Calculated properties

Compound	Space group	Case	Method	Result	measured
Ga3AlN4	Amm2	-	GGA-PBEsol	lattice parameter a 3.160 angstrom; lattice parameter b 6.319 angstrom; length of lattice vector c 8.927 angstrom	-
HfS2Se2Zr	P-3m1	Bi_Hf defect, 1 out of 4	r2SCAN+D3(BJ)	lattice parameter a 3.746 angstrom; length of lattice vector c 11.93 angstrom; average distance from the dopant site to its 6 nearest neighbors 2.713 angstrom; relative change in volume per atom 1.252 %	-
K5NaO8Sb2	P2	N_O defect (site 2 of 4), doped with 12.5% nitrogen	GGA-PBEsol	lattice parameter a 5.695 angstrom; lattice parameter b 7.478 angstrom; length of lattice vector c 6.363 angstrom; average distance from the dopant site to its 2 nearest neighbors 2.198 angstrom; relative change in volume per atom 2.202 %	-
FeNiPdPt	Pmmm	Ga_Fe defect, doped with 12.5% gallium	GGA-PBEsol	lattice parameter a 3.607 angstrom; lattice parameter b 3.798 angstrom; length of lattice vector c 3.820 angstrom; average distance from the dopant site to its 12 nearest neighbors 2.671 angstrom; relative change in volume per atom 0.295 %	-
Ga2InO6Sc	R3	-	GGA-PBEsol	lattice parameter a 5.192 angstrom; length of lattice vector c 14.04 angstrom	-
HfZrS4	P2/m	-	PBE+D3(BJ)	lattice parameter a 5.731 angstrom; lattice parameter b 3.620 angstrom; length of lattice vector c 6.265 angstrom; volumetric mass density 5.084 g cm⁻³; average nearest-neighbor distance 2.543 angstrom; conventional-cell β 90.03 deg	-
Ga5Al2As3Sb4	R3m	-	GGA-PBE	lattice parameter a 4.268 angstrom; length of lattice vector c 73.01 angstrom	-
C3HfTa2	I4/mmm	Mn_Hf defect, 1 out of 5	r²SCAN	lattice parameter a 3.174 angstrom; length of lattice vector c 13.45 angstrom; average distance from the dopant site to its 6 nearest neighbors 2.216 angstrom; relative change in volume per atom -1.929 %	-
wurtzite aluminum phosphide	P63mc	-	LDA	lattice parameter a 3.841 angstrom; length of lattice vector c 6.309 angstrom; volumetric mass density 2.388 g cm⁻³; average nearest-neighbor distance 2.354 angstrom; min. internuclear distance 2.354 angstrom	AlP (cubic, F-43m): density = 2.4 g/cm³ (300 K)
C6Ge2Pb3Si	P31m	-	GGA-PBE	lattice parameter a 6.011 angstrom; length of lattice vector c 5.773 angstrom	-
Cd3Hg3Se2Te4	P3m1	Ga_Cd defect (next to 3 Se and 1 Te), 1 out of 9	GGA-PBEsol	lattice parameter a 4.509 angstrom; length of lattice vector c 21.95 angstrom; average distance from the dopant site to its 4 nearest neighbors 2.632 angstrom; relative change in volume per atom -0.240 %	-
PPbSY	P4/mmm	-	GGA-PBEsol	lattice parameter a 4.053 angstrom; length of lattice vector c 5.754 angstrom	-